With VASP (PBEsol with hybrid band edges), we obtain for germanium containing 10^20.22 gallium atoms per cm³ and grown at 900 °C (remark: in holes, at the solubility limit) a log10 of the doping limit per cm³ of 20.67.

Calculations on olivine-type sodium tetrachlorozincate with r²SCAN yield a net magnetic moment of 0.00 μB per atom.

With PBE, we obtain for the (001) surface of ZrVGe (P4/nmm) a surface energy of 1.96 J/m².

Calculations on Pd6InPo (P4/mmm) with r²SCAN yield a volume of 16.8 Å³ per atom.

With PET-MAD, by classical dynamics, we obtain for RbCu3S2 (C2/m) (element: Cu, temperature: 600, vacancies: 0) (remark: an upper limit) a log10 of Cu's tracer diffusion coefficient (or its upper limit) at 600 K in the perfect crystal, in dynamics under a universal potential of -7.51 cm²/s and a log10 of Cu's ionic conductivity (or its upper limit) at 600 K in the perfect crystal, in dynamics under a universal potential of -2.14 S/cm.

Calculations on YNi4Cu (P-6m2) with r²SCAN yield a volume of 13.4 Å³ per atom.

Calculations on H at an interstitial site in hP12-tungsten diboride (P63/mmc) with r²SCAN yield a binding energy of one added H atom of -1.49 eV, a volume that one added H atom takes up of 1.9 Å³ and a change of the cell's net moment with one H atom added of 0.00 μB.

With r²SCAN, we obtain for Na3LaH2O2 (R-3m) a density of 3.22 g/cm³, an energy above competing phases of 37 meV/atom and a cohesive energy of 3.74 eV/atom.

With r²SCAN, we obtain for the (113) surface of BaPd2P2 (P4/mmm) a surface energy of 0.81 J/m².

With r²SCAN, we obtain for H at an interstitial site in cubic Laves phase CaNi2 a binding energy of one added H atom of 0.39 eV, a volume that one added H atom takes up of 5.2 Å³ and a change of the cell's net moment with one H atom added of -0.40 μB.

With r²SCAN, we obtain for the (001) surface of KIr2P2 (I4/mmm) (another cut) a surface energy of 0.57 J/m².

Calculations on the (0001) surface plane of ScOI (scandium oxyiodide) (R-3m) with r2SCAN+rVV10 yield a semilocal ionisation energy of 5.44 eV and a semilocal electron affinity of 3.95 eV.

With our DFT code (r2SCAN, Freysoldt), we obtain for threefold F beside Ti in HfO2 at Δμ(O) = −4.5 eV a depth of the first electron of 1.71 eV, a relaxation energy of the first electron of 0.880 eV and a binding energy of 0.0426 eV.

Calculations on the (110) surface of Th2Ga (I4/mcm) with PBE yield a surface energy of 1.29 J/m².

With r2SCAN+rVV10, we obtain for MgHgGeS4 (I-4) a calculated least direct gap of 2.02 eV.

With BEEF-vdW, we obtain for PaAl4 (Imma) a net magnetic moment of 0.00 μB per atom.